Relaxed structures from a DFT study of C2H6 adsorbed on bare β-Si3N4(0001)

They can include metastable forms and reference structures, such as a clean host or a free molecule. Learned potentials proposed many of the starting structures, and made any amorphous part.

A slab (C2H24N60Si45), relaxed in r2SCAN+rVV10 with the first 60 atoms held:
131
Lattice="13.1581 0 0 -6.5791 11.3953 0 0 0 28" pbc="T T F"
H 10.907 0.976 5
H 6.859 1.361 5
H 1.971 1.461 5
H 4.328 4.775 5
H 0.28 5.159 5
H 8.55 5.26 5
H -2.251 8.573 5
H 6.859 8.957 5
H 1.971 9.058 5
H 4.546 1.866 5.36
H -0.657 2.727 5.36
H 9.268 3.005 5.359
H -2.033 5.664 5.36
H 5.922 6.525 5.36
H 2.689 6.803 5.359
H 4.546 9.463 5.36
H -0.657 10.323 5.36
H -3.89 10.602 5.359
N 8.772 0 6.197
Si 10.487 0.212 6.197
Si 7.731 1.379 6.197
Si 1.52 2.207 6.197
N -0.203 2.392 6.197
N 4.609 2.426 6.197
N 8.752 2.779 6.197
N 2.193 3.798 6.197
Si 3.908 4.011 6.197
Si 1.152 5.177 6.197
Si 8.099 6.006 6.197
N -1.97 6.225 6.197
N 6.376 6.191 6.197
N 2.173 6.577 6.197
N -4.386 7.597 6.197
Si -2.672 7.809 6.197
Si 7.731 8.975 6.197
Si 1.52 9.804 6.197
N -0.203 9.989 6.197
N 4.609 10.023 6.197
N -4.406 10.375 6.197
N 4.386 0 7.649
N 10.985 1.02 7.649
N 1.97 1.372 7.649
N 6.782 1.406 7.649
Si 5.059 1.591 7.649
Si -1.152 2.42 7.649
Si 9.251 3.586 7.649
N -2.193 3.799 7.649
N 4.406 4.818 7.649
N 0.203 5.205 7.649
N 8.549 5.171 7.649
Si -1.52 5.389 7.649
Si 5.427 6.218 7.649
Si 2.672 7.384 7.649
N 4.386 7.597 7.649
N -2.173 8.617 7.649
N 1.97 8.969 7.649
N 6.782 9.003 7.649
Si 5.059 9.188 7.649
Si -1.152 10.017 7.649
Si -3.908 11.183 7.649
Si 10.501 0.183 9.071
Si 7.749 1.4 9.07
Si 1.486 2.207 9.073
N -0.235 2.358 9.115
N 4.653 2.417 9.114
N 8.738 2.821 9.113
N 2.193 3.797 9.119
Si 3.924 3.981 9.072
Si 1.168 5.201 9.069
Si 8.068 6.006 9.072
N -1.924 6.216 9.115
N 6.345 6.152 9.115
N 2.161 6.615 9.11
N 8.771 7.597 9.116
Si -2.656 7.783 9.072
Si 7.747 9.003 9.072
Si 1.487 9.798 9.094
N -0.234 9.953 9.114
N 4.656 10.013 9.116
N -4.423 10.42 9.114
N 2.196 11.391 9.117
N 10.902 1.026 10.545
N 6.814 1.323 10.538
N 2.019 1.44 10.546
N 4.323 4.823 10.548
N 0.239 5.123 10.544
N 8.603 5.242 10.547
N -2.266 8.633 10.54
N 6.818 8.924 10.549
N 4.384 0 10.586
Si 5.086 1.573 10.634
Si -1.178 2.404 10.637
Si 9.247 3.61 10.637
N -2.194 3.8 10.594
Si -1.496 5.377 10.637
Si 5.406 6.2 10.636
Si 2.675 7.409 10.621
N 4.39 7.594 10.588
N 2.01 9.026 10.57
Si 5.083 9.175 10.637
Si -1.167 10.007 10.64
Si -3.905 11.209 10.635
Si 7.962 1.453 11.776
Si 1.328 2.35 11.794
Si 3.876 3.761 11.791
Si 1.385 5.248 11.782
Si 7.911 6.16 11.792
Si -2.701 7.576 11.788
Si -5.196 9.066 11.791
Si 3.855 11.363 11.784
Si 1.339 9.876 11.904
N -0.251 2.38 12.043
N 4.65 2.386 12.043
N 8.752 2.821 12.034
N -1.92 6.202 12.043
N 6.331 6.176 12.043
N 2.206 6.599 12.026
N -0.261 9.937 12.04
N 4.638 9.989 12.042
N -4.397 10.428 12.043
N 2.185 11.391 12.242
N 2.196 3.787 12.262
N -4.381 7.598 12.26
H 2.114 8.617 13.08
C 1.854 8.97 14.124
H 0.054 7.786 14.175
H 1.375 9.947 14.19
H 2.856 9.062 14.546
H 1.503 6.933 14.731
C 0.985 7.89 14.734
H 0.74 8.156 15.763

A slab (C2H24N60Si45), relaxed in r2SCAN+rVV10 with the first 60 atoms held:
131
Lattice="13.1581 0 0 -6.5791 11.3953 0 0 0 28" pbc="T T F"
H 10.907 0.976 5
H 6.859 1.361 5
H 1.971 1.461 5
H 4.328 4.775 5
H 0.28 5.159 5
H 8.55 5.26 5
H -2.251 8.573 5
H 6.859 8.957 5
H 1.971 9.058 5
H 4.546 1.866 5.36
H -0.657 2.727 5.36
H 9.268 3.005 5.359
H -2.033 5.664 5.36
H 5.922 6.525 5.36
H 2.689 6.803 5.359
H 4.546 9.463 5.36
H -0.657 10.323 5.36
H -3.89 10.602 5.359
N 8.772 0 6.197
Si 10.487 0.212 6.197
Si 7.731 1.379 6.197
Si 1.52 2.207 6.197
N -0.203 2.392 6.197
N 4.609 2.426 6.197
N 8.752 2.779 6.197
N 2.193 3.798 6.197
Si 3.908 4.011 6.197
Si 1.152 5.177 6.197
Si 8.099 6.006 6.197
N -1.97 6.225 6.197
N 6.376 6.191 6.197
N 2.173 6.577 6.197
N -4.386 7.597 6.197
Si -2.672 7.809 6.197
Si 7.731 8.975 6.197
Si 1.52 9.804 6.197
N -0.203 9.989 6.197
N 4.609 10.023 6.197
N -4.406 10.375 6.197
N 4.386 0 7.649
N 10.985 1.02 7.649
N 1.97 1.372 7.649
N 6.782 1.406 7.649
Si 5.059 1.591 7.649
Si -1.152 2.42 7.649
Si 9.251 3.586 7.649
N -2.193 3.799 7.649
N 4.406 4.818 7.649
N 0.203 5.205 7.649
N 8.549 5.171 7.649
Si -1.52 5.389 7.649
Si 5.427 6.218 7.649
Si 2.672 7.384 7.649
N 4.386 7.597 7.649
N -2.173 8.617 7.649
N 1.97 8.969 7.649
N 6.782 9.003 7.649
Si 5.059 9.188 7.649
Si -1.152 10.017 7.649
Si -3.908 11.183 7.649
N 8.771 0 9.116
Si 10.501 0.187 9.072
Si 7.747 1.406 9.072
Si 1.487 2.201 9.094
N -0.234 2.356 9.114
N 4.656 2.416 9.115
N 8.735 2.823 9.114
N 2.196 3.794 9.117
Si 3.922 3.981 9.071
Si 1.17 5.198 9.07
Si 8.066 6.005 9.073
N -1.926 6.215 9.113
N 6.344 6.157 9.115
N 2.159 6.619 9.113
N -4.386 7.596 9.119
Si -2.655 7.78 9.072
Si 7.747 9 9.069
Si 1.489 9.804 9.072
N -0.234 9.951 9.115
N 4.655 10.015 9.115
N -4.418 10.414 9.11
N 10.892 1.036 10.541
N 6.819 1.327 10.549
N 4.323 4.825 10.545
N 0.235 5.121 10.538
N 8.598 5.238 10.546
N -2.256 8.621 10.548
N 6.818 8.922 10.544
N 2.024 9.04 10.547
N 2.01 1.429 10.57
Si 5.083 1.577 10.637
Si -1.167 2.41 10.64
Si 9.253 3.612 10.635
N 10.964 3.799 10.586
Si -1.494 5.372 10.633
Si 5.401 6.203 10.637
Si 2.668 7.409 10.637
N 4.385 7.598 10.594
Si 5.083 9.175 10.637
Si -1.173 9.999 10.636
Si -3.904 11.208 10.62
N -2.189 11.392 10.588
Si 7.963 1.469 11.791
Si 3.854 3.766 11.783
Si 1.383 5.251 11.776
Si 7.907 6.148 11.794
Si -2.703 7.559 11.791
Si -5.194 9.047 11.782
Si 1.332 9.959 11.792
Si 3.878 11.374 11.788
Si 1.339 2.279 11.905
N -0.261 2.34 12.04
N 4.638 2.392 12.041
N 8.761 2.831 12.043
N -1.929 6.184 12.043
N 6.328 6.178 12.043
N 2.173 6.619 12.034
N -0.248 9.975 12.043
N 4.659 10 12.043
N -4.372 10.397 12.025
N 2.185 3.794 12.242
N 8.777 0.001 12.259
N 8.775 7.585 12.262
H 2.119 1.015 13.081
C 1.856 1.371 14.123
H 0.064 0.177 14.18
H 1.367 2.345 14.185
H 2.856 1.476 14.547
C 0.995 0.286 14.735
H -5.061 10.728 14.729
H 0.752 0.549 15.766

A slab (C2H24N60Si45), relaxed in r2SCAN+rVV10 with the first 60 atoms held:
131
Lattice="13.1581 0 0 -6.5791 11.3953 0 0 0 28" pbc="T T F"
H 10.907 0.976 5
H 6.859 1.361 5
H 1.971 1.461 5
H 4.328 4.775 5
H 0.28 5.159 5
H 8.55 5.26 5
H -2.251 8.573 5
H 6.859 8.957 5
H 1.971 9.058 5
H 4.546 1.866 5.36
H -0.657 2.727 5.36
H 9.268 3.005 5.359
H -2.033 5.664 5.36
H 5.922 6.525 5.36
H 2.689 6.803 5.359
H 4.546 9.463 5.36
H -0.657 10.323 5.36
H -3.89 10.602 5.359
N 8.772 0 6.197
Si 10.487 0.212 6.197
Si 7.731 1.379 6.197
Si 1.52 2.207 6.197
N -0.203 2.392 6.197
N 4.609 2.426 6.197
N 8.752 2.779 6.197
N 2.193 3.798 6.197
Si 3.908 4.011 6.197
Si 1.152 5.177 6.197
Si 8.099 6.006 6.197
N -1.97 6.225 6.197
N 6.376 6.191 6.197
N 2.173 6.577 6.197
N -4.386 7.597 6.197
Si -2.672 7.809 6.197
Si 7.731 8.975 6.197
Si 1.52 9.804 6.197
N -0.203 9.989 6.197
N 4.609 10.023 6.197
N -4.406 10.375 6.197
N 4.386 0 7.649
N 10.985 1.02 7.649
N 1.97 1.372 7.649
N 6.782 1.406 7.649
Si 5.059 1.591 7.649
Si -1.152 2.42 7.649
Si 9.251 3.586 7.649
N -2.193 3.799 7.649
N 4.406 4.818 7.649
N 0.203 5.205 7.649
N 8.549 5.171 7.649
Si -1.52 5.389 7.649
Si 5.427 6.218 7.649
Si 2.672 7.384 7.649
N 4.386 7.597 7.649
N -2.173 8.617 7.649
N 1.97 8.969 7.649
N 6.782 9.003 7.649
Si 5.059 9.188 7.649
Si -1.152 10.017 7.649
Si -3.908 11.183 7.649
N 8.771 0 9.116
Si 10.501 0.187 9.072
Si 7.747 1.406 9.072
Si 1.487 2.201 9.094
N -0.234 2.357 9.114
N 4.656 2.416 9.116
N 8.735 2.823 9.114
N 2.196 3.794 9.117
Si 3.922 3.981 9.071
Si 1.17 5.198 9.07
Si 8.066 6.005 9.073
N -1.926 6.215 9.113
N 6.344 6.157 9.115
N 2.159 6.619 9.113
N -4.386 7.596 9.119
Si -2.655 7.78 9.072
Si 7.747 9 9.069
Si 1.489 9.804 9.072
N -0.234 9.951 9.115
N 4.655 10.015 9.115
N -4.418 10.414 9.11
N 10.892 1.036 10.54
N 6.818 1.327 10.549
N 4.323 4.825 10.545
N 0.235 5.122 10.538
N 8.598 5.238 10.546
N -2.256 8.621 10.548
N 6.818 8.922 10.544
N 2.024 9.04 10.547
N 2.01 1.429 10.57
Si 5.083 1.578 10.637
Si -1.167 2.41 10.64
Si 9.253 3.613 10.635
N 10.963 3.799 10.586
Si -1.494 5.372 10.633
Si 5.401 6.203 10.637
Si 2.668 7.409 10.637
N 4.385 7.598 10.594
Si 5.083 9.176 10.637
Si -1.173 9.999 10.636
Si -3.904 11.208 10.621
N -2.189 11.392 10.588
Si 7.962 1.469 11.791
Si 3.854 3.766 11.784
Si 1.382 5.252 11.776
Si 7.907 6.148 11.794
Si -2.704 7.56 11.791
Si -5.194 9.047 11.782
Si 1.332 9.959 11.792
Si 3.878 11.375 11.788
Si 1.338 2.279 11.905
N -0.262 2.34 12.04
N 4.638 2.392 12.042
N 8.761 2.832 12.043
N -1.929 6.184 12.043
N 6.328 6.178 12.043
N 2.173 6.619 12.034
N -0.248 9.975 12.043
N 4.659 10.001 12.043
N -4.373 10.397 12.026
N 2.185 3.794 12.242
N 8.777 0.002 12.26
N 8.775 7.585 12.262
H 2.112 1.016 13.079
C 1.849 1.372 14.121
H 0.051 0.185 14.174
H 1.366 2.348 14.185
H 2.85 1.47 14.545
C 0.982 0.291 14.731
H -5.077 10.73 14.727
H 0.739 0.556 15.761

A slab (C2H24N60Si45), relaxed in r2SCAN+rVV10 with the first 60 atoms held:
131
Lattice="13.1581 0 0 -6.5791 11.3953 0 0 0 28" pbc="T T F"
H 10.907 0.976 5
H 6.859 1.361 5
H 1.971 1.461 5
H 4.328 4.775 5
H 0.28 5.159 5
H 8.55 5.26 5
H -2.251 8.573 5
H 6.859 8.957 5
H 1.971 9.058 5
H 4.546 1.866 5.36
H -0.657 2.727 5.36
H 9.268 3.005 5.359
H -2.033 5.664 5.36
H 5.922 6.525 5.36
H 2.689 6.803 5.359
H 4.546 9.463 5.36
H -0.657 10.323 5.36
H -3.89 10.602 5.359
N 8.772 0 6.197
Si 10.487 0.212 6.197
Si 7.731 1.379 6.197
Si 1.52 2.207 6.197
N -0.203 2.392 6.197
N 4.609 2.426 6.197
N 8.752 2.779 6.197
N 2.193 3.798 6.197
Si 3.908 4.011 6.197
Si 1.152 5.177 6.197
Si 8.099 6.006 6.197
N -1.97 6.225 6.197
N 6.376 6.191 6.197
N 2.173 6.577 6.197
N -4.386 7.597 6.197
Si -2.672 7.809 6.197
Si 7.731 8.975 6.197
Si 1.52 9.804 6.197
N -0.203 9.989 6.197
N 4.609 10.023 6.197
N -4.406 10.375 6.197
N 4.386 0 7.649
N 10.985 1.02 7.649
N 1.97 1.372 7.649
N 6.782 1.406 7.649
Si 5.059 1.591 7.649
Si -1.152 2.42 7.649
Si 9.251 3.586 7.649
N -2.193 3.799 7.649
N 4.406 4.818 7.649
N 0.203 5.205 7.649
N 8.549 5.171 7.649
Si -1.52 5.389 7.649
Si 5.427 6.218 7.649
Si 2.672 7.384 7.649
N 4.386 7.597 7.649
N -2.173 8.617 7.649
N 1.97 8.969 7.649
N 6.782 9.003 7.649
Si 5.059 9.188 7.649
Si -1.152 10.017 7.649
Si -3.908 11.183 7.649
N 8.771 0 9.117
Si 10.502 0.187 9.073
Si 7.747 1.406 9.072
Si 1.486 2.201 9.092
N -0.234 2.357 9.114
N 4.656 2.416 9.115
N 8.735 2.823 9.113
N 2.195 3.794 9.117
Si 3.921 3.981 9.071
Si 1.17 5.199 9.071
Si 8.066 6.005 9.073
N -1.926 6.215 9.113
N 6.344 6.157 9.115
N 2.159 6.619 9.113
N -4.385 7.596 9.119
Si -2.654 7.78 9.072
Si 7.747 9 9.07
Si 1.489 9.805 9.072
N -0.234 9.951 9.115
N 4.656 10.015 9.115
N -4.418 10.414 9.11
N 10.895 1.036 10.543
N 6.818 1.328 10.549
N 4.322 4.826 10.543
N 0.236 5.123 10.539
N 8.598 5.237 10.545
N -2.255 8.62 10.548
N 6.818 8.921 10.544
N 2.023 9.041 10.547
N 2.01 1.429 10.566
Si 5.083 1.577 10.636
Si -1.165 2.412 10.642
Si 9.253 3.612 10.634
N -2.195 3.799 10.585
Si -1.493 5.372 10.634
Si 5.401 6.203 10.637
Si 2.668 7.409 10.637
N 4.384 7.598 10.593
Si 5.083 9.175 10.637
Si -1.173 9.999 10.637
Si -3.905 11.207 10.623
N -2.19 11.392 10.59
Si 7.964 1.469 11.791
Si 3.854 3.769 11.783
Si 1.381 5.254 11.779
Si 7.906 6.146 11.794
Si -2.704 7.558 11.791
Si -5.194 9.044 11.783
Si 1.333 9.959 11.792
Si 3.88 11.374 11.79
Si 1.341 2.287 11.896
N -0.258 2.351 12.041
N 4.636 2.394 12.04
N 8.761 2.832 12.043
N -1.929 6.184 12.043
N 6.327 6.176 12.043
N 2.173 6.622 12.035
N -0.248 9.976 12.044
N 4.656 9.997 12.042
N -4.369 10.392 12.028
N 2.186 3.798 12.247
N 8.778 0.002 12.26
N 8.775 7.582 12.262
H 2.138 1.103 13.05
C 1.852 1.291 14.13
H 1.034 0.588 14.279
H 1.499 2.303 14.329
H 3.923 1.659 14.632
H -3.111 11.351 14.62
C 3.128 0.957 14.88
H 2.937 1 15.954

A slab (C2H24N60Si45), relaxed in r2SCAN+rVV10 with the first 60 atoms held:
131
Lattice="13.1581 0 0 -6.5791 11.3953 0 0 0 28" pbc="T T F"
H 10.907 0.976 5
H 6.859 1.361 5
H 1.971 1.461 5
H 4.328 4.775 5
H 0.28 5.159 5
H 8.55 5.26 5
H -2.251 8.573 5
H 6.859 8.957 5
H 1.971 9.058 5
H 4.546 1.866 5.36
H -0.657 2.727 5.36
H 9.268 3.005 5.359
H -2.033 5.664 5.36
H 5.922 6.525 5.36
H 2.689 6.803 5.359
H 4.546 9.463 5.36
H -0.657 10.323 5.36
H -3.89 10.602 5.359
N 8.772 0 6.197
Si 10.487 0.212 6.197
Si 7.731 1.379 6.197
Si 1.52 2.207 6.197
N -0.203 2.392 6.197
N 4.609 2.426 6.197
N 8.752 2.779 6.197
N 2.193 3.798 6.197
Si 3.908 4.011 6.197
Si 1.152 5.177 6.197
Si 8.099 6.006 6.197
N -1.97 6.225 6.197
N 6.376 6.191 6.197
N 2.173 6.577 6.197
N -4.386 7.597 6.197
Si -2.672 7.809 6.197
Si 7.731 8.975 6.197
Si 1.52 9.804 6.197
N -0.203 9.989 6.197
N 4.609 10.023 6.197
N -4.406 10.375 6.197
N 4.386 0 7.649
N 10.985 1.02 7.649
N 1.97 1.372 7.649
N 6.782 1.406 7.649
Si 5.059 1.591 7.649
Si -1.152 2.42 7.649
Si 9.251 3.586 7.649
N -2.193 3.799 7.649
N 4.406 4.818 7.649
N 0.203 5.205 7.649
N 8.549 5.171 7.649
Si -1.52 5.389 7.649
Si 5.427 6.218 7.649
Si 2.672 7.384 7.649
N 4.386 7.597 7.649
N -2.173 8.617 7.649
N 1.97 8.969 7.649
N 6.782 9.003 7.649
Si 5.059 9.188 7.649
Si -1.152 10.017 7.649
Si -3.908 11.183 7.649
Si 10.5 0.195 9.074
Si 7.746 1.399 9.07
Si 1.484 2.196 9.131
N -0.233 2.358 9.105
N 4.66 2.407 9.12
N 8.73 2.817 9.107
N 2.207 3.788 9.115
Si 3.926 3.98 9.078
Si 1.177 5.187 9.068
Si 8.063 6 9.074
N -1.928 6.213 9.115
N 6.346 6.169 9.116
N 2.162 6.617 9.108
N -4.384 7.595 9.139
Si -2.647 7.775 9.073
Si 7.751 8.994 9.055
Si 1.494 9.805 9.072
N -0.235 9.949 9.116
N 4.655 10.018 9.111
N -4.406 10.399 9.111
N 2.191 11.393 9.108
N 10.887 1.046 10.532
N 6.824 1.308 10.549
N 0.242 5.12 10.525
N 8.598 5.217 10.536
N 2.033 9.046 10.543
N 6.814 8.958 10.529
N 1.979 1.409 10.598
Si -1.14 2.414 10.648
Si 9.266 3.592 10.623
N 10.963 3.79 10.561
N 4.342 4.822 10.551
Si -1.474 5.343 10.622
Si 5.393 6.208 10.633
Si 2.656 7.402 10.638
N 4.381 7.603 10.596
N -2.246 8.609 10.562
Si 5.055 9.187 10.633
Si -1.153 9.99 10.641
Si -3.894 11.26 10.554
N -2.188 11.382 10.638
Si 5.094 1.591 10.651
Si 10.486 0.009 11.802
Si 7.967 1.469 11.793
Si 3.832 3.759 11.792
Si 1.393 5.226 11.771
Si 7.931 6.084 11.811
Si -2.655 7.511 11.783
Si 7.922 8.888 11.762
Si 1.353 9.962 11.795
N -0.26 2.339 12.027
N 4.686 2.422 12.04
N 8.75 2.842 12.039
N 6.356 6.265 12.029
N 2.138 6.628 12.023
N -0.232 9.962 12.048
N 4.668 10.013 12.042
N -4.392 10.292 11.956
Si 1.363 2.143 12.139
N -1.909 6.132 12.052
N 2.187 3.797 12.225
N 8.793 0.008 12.261
N -4.341 7.529 12.285
H -3.756 10.395 12.738
H 2.904 0.827 13.609
C 1.95 1.346 13.73
H -6.079 11.095 13.816
C 0.888 0.504 14.444
H 2.204 2.2 14.369
H 0.029 1.124 14.704
H 1.277 0.065 15.366

A slab (C2H24N60Si45), relaxed in r2SCAN+rVV10 with the first 60 atoms held:
131
Lattice="13.1581 0 0 -6.5791 11.3953 0 0 0 28" pbc="T T F"
H 10.907 0.976 5
H 6.859 1.361 5
H 1.971 1.461 5
H 4.328 4.775 5
H 0.28 5.159 5
H 8.55 5.26 5
H -2.251 8.573 5
H 6.859 8.957 5
H 1.971 9.058 5
H 4.546 1.866 5.36
H -0.657 2.727 5.36
H 9.268 3.005 5.359
H -2.033 5.664 5.36
H 5.922 6.525 5.36
H 2.689 6.803 5.359
H 4.546 9.463 5.36
H -0.657 10.323 5.36
H -3.89 10.602 5.359
N 8.772 0 6.197
Si 10.487 0.212 6.197
Si 7.731 1.379 6.197
Si 1.52 2.207 6.197
N -0.203 2.392 6.197
N 4.609 2.426 6.197
N 8.752 2.779 6.197
N 2.193 3.798 6.197
Si 3.908 4.011 6.197
Si 1.152 5.177 6.197
Si 8.099 6.006 6.197
N -1.97 6.225 6.197
N 6.376 6.191 6.197
N 2.173 6.577 6.197
N -4.386 7.597 6.197
Si -2.672 7.809 6.197
Si 7.731 8.975 6.197
Si 1.52 9.804 6.197
N -0.203 9.989 6.197
N 4.609 10.023 6.197
N -4.406 10.375 6.197
N 4.386 0 7.649
N 10.985 1.02 7.649
N 1.97 1.372 7.649
N 6.782 1.406 7.649
Si 5.059 1.591 7.649
Si -1.152 2.42 7.649
Si 9.251 3.586 7.649
N -2.193 3.799 7.649
N 4.406 4.818 7.649
N 0.203 5.205 7.649
N 8.549 5.171 7.649
Si -1.52 5.389 7.649
Si 5.427 6.218 7.649
Si 2.672 7.384 7.649
N 4.386 7.597 7.649
N -2.173 8.617 7.649
N 1.97 8.969 7.649
N 6.782 9.003 7.649
Si 5.059 9.188 7.649
Si -1.152 10.017 7.649
Si -3.908 11.183 7.649
Si 10.504 0.186 9.074
Si 7.757 1.404 9.063
Si 1.48 2.178 9.14
N -0.236 2.36 9.109
N 4.657 2.42 9.116
N 8.73 2.821 9.109
N 2.196 3.784 9.131
Si 3.906 3.985 9.059
Si 1.164 5.188 9.073
Si 8.07 6.008 9.071
N -1.933 6.217 9.108
N 6.346 6.155 9.114
N 2.164 6.607 9.108
N -4.383 7.598 9.123
Si -2.652 7.781 9.074
Si 7.75 9.002 9.07
Si 1.488 9.8 9.074
N -0.236 9.957 9.119
N 4.649 10.009 9.114
N -4.407 10.409 9.108
N 2.189 11.391 9.117
N 10.888 1.045 10.529
N 6.825 1.344 10.549
N 4.36 4.793 10.536
N 0.217 5.128 10.526
N 8.589 5.232 10.539
N 6.81 8.907 10.538
N 2.022 9.029 10.546
N 4.395 0 10.627
N 1.993 1.411 10.612
Si 5.105 1.547 10.56
Si -1.159 2.425 10.642
Si 9.252 3.615 10.627
N 10.95 3.804 10.563
Si -1.506 5.369 10.626
Si 5.413 6.204 10.636
Si 2.661 7.393 10.635
N 4.38 7.583 10.597
N -2.238 8.612 10.554
Si 5.077 9.167 10.634
Si -1.163 9.988 10.648
Si -3.923 11.209 10.631
Si 10.503 0 11.798
Si 7.997 1.464 11.782
Si 3.732 3.852 11.767
Si 1.337 5.229 11.788
Si 7.903 6.122 11.801
Si -2.712 7.551 11.795
Si -5.202 9.011 11.78
Si 1.361 9.964 11.793
N -0.29 2.345 12.031
N 4.631 2.46 11.993
N 8.75 2.848 12.042
N -1.935 6.176 12.041
N 6.323 6.152 12.048
N 2.171 6.583 12.019
N -0.222 10.006 12.044
N 4.658 9.993 12.037
N -4.324 10.321 12.003
Si 1.321 2.093 12.131
N 8.808 0.007 12.255
N 2.135 3.789 12.256
N 8.767 7.553 12.265
H 4.291 1.835 12.72
H 2.882 0.866 13.713
C 1.877 1.3 13.729
H 1.223 0.432 13.844
C 1.698 2.248 14.921
H 0.695 2.681 14.928
H 2.409 3.077 14.898
H 1.838 1.719 15.865
